DFT results

Within HSE06, BeAu2HfTe4 (space group P-42m) is found to have a calculated smallest direct band-gap energy Eg,dir of 2.04 eV, a bandgap calculated with spin–orbit coupling (SOC) of 1.64 eV, a crystal density of 7.70 g cm⁻³ and an energy relative to competing phases of 23 meV/atom.
ordered K2Te0.5Se0.5 (space group P4/mmm) was studied in r2SCAN+rVV10, where its ΔEf equals -1.24 eV atom⁻¹.